LaNiZn (C2/m), (100) surface, no spin | r2SCAN | work function Φ: 2.95 eV
rhombohedral Ti7C6 (12-32) (R-3) | r2SCAN | work function Φ: 3.96 eV
B2 RuAl (310) | r2SCAN | work function Φ: 4.18 eV
orthorhombic Co2MnSb (010) (Cmcm) | r2SCAN | work function Φ: 4.03 eV
hexagonal Be4Si3BC3N (10-10) (P63mc) | r2SCAN | work function Φ: 3.83 eV
umangite (Cu3Se2), (102) face | r2SCAN | work function Φ: 5.17 eV
HoErB8 (Cmmm), (221) surface | r2SCAN+rVV10 | work function Φ: 3.83 eV
NiP (Cmc21), (310) surface, no spin | r2SCAN | work function Φ: 5.27 eV
rhombohedral CaUSb2 (10-14) (R-3m) | r2SCAN | work function Φ: 4.20 eV
rhombohedral Pd4Pb (0001) (R-3m) | r2SCAN | work function Φ: 4.61 eV
hexagonal HfTiCu (0001) (P63/mmc) | r2SCAN | work function Φ: 3.78 eV
orthorhombic Si3O3N2 (110) (Ima2) | r2SCAN | work function Φ: 6.68 eV
orthorhombic Sc2NiSi6 (041) (Cmmm), without spin polarization | r2SCAN | work function Φ: 4.23 eV
cubic Ir2HfIn (210) (Fm-3m) | PBEsol | work function Φ: 4.25 eV
Pd5Sb3 (C2/c), (30-1) surface | r2SCAN | work function Φ: 4.70 eV
L12 Pt3Sn (110) | r2SCAN | work function Φ: 4.92 eV